Within DFT (r2SCAN), S substituting for Ir at the Σ3 (112)[1-10] symmetric tilt grain boundary in CsCl-type IrAl (substituting on the most open Ir site, one solute atom per 0.88 nm²) (remark: not checked against measurements) is found to have a segregation energy relative to a substitutional site in bulk IrAl (negative = favorable segregation) of -0.59 eV.